Computed values

r2SCAN+rVV10 run on delafossite LaCuO2 (space group R-3m) finished: shear modulus = 26 GPa, Young's modulus = 72 GPa
r2SCAN run on Mg₃UN₄ (space group Cmmm) finished: magnetic moment = 0.00 μB/atom
r2SCAN run on ZrAs2 (space group Pnma) finished: magnetic moment = 0.00 μB/atom
r2SCAN run on Sc₂ZrO₅ (space group Pnma) finished: theoretical least direct gap = 3.22 eV
r2SCAN+rVV10 run on ThSn2 (space group Cmcm), (010) surface finished: surface energy = 1.26 J/m2
HSE06 run on TlVO₃ (space group Pbcm) finished: magnetic moment = 0.00 μB/atom
r2SCAN+rVV10 run on Sr2Ga (space group Pnma), (101) surface finished: surface energy = 0.64 J/m2
HSE06 run on SrZn₂O₃ (space group P2₁2₁2₁) finished: theoretical band gap = 2.92 eV